Q: What does DFT-PBEsol give for InSrBaAsO6 (F-43m)?
A: The ΔH_f is -2.1 eV per atom.

Task: estimate the rMS-RPBEl result for VMoTe4 (P-6m2) (remark: doubtful: it includes the strain energy of another functional's geometry).
Answer: ΔH_f -0.3 eV per atom

Q: What does SCAN give for HgCd6Te7 (R3m) (remark: doubtful: it includes the strain energy of another functional's geometry)?
A: The ΔH_f is -0.4 eV per atom.

Q: What does r2SCAN+D3(BJ)-ATM give for VCsOBr4 (C2) (remark: doubtful: it includes the strain energy of another functional's geometry)?
A: The ΔH_f is -1.7 eV per atom.

Q: What does DFT-HSE06 give for EuNiZnAl2 (I4mm)?
A: The ΔH_f is -0.4 eV per atom.

Task: estimate the r2SCAN+rVV10 result for ScAs3Se4Te2 (Cm) (remark: doubtful: it includes the strain energy of another functional's geometry).
Answer: ΔH_f -0.5 eV per atom

Q: What does GAM give for ordered InAs0.4Sb0.6 (Imm2)?
A: The ΔH_f is -0.1 eV per atom.

Q: What does DFT-HSE06 give for Nb2Ta5 (R-3m)?
A: The ΔH_f is 0.0 eV per atom.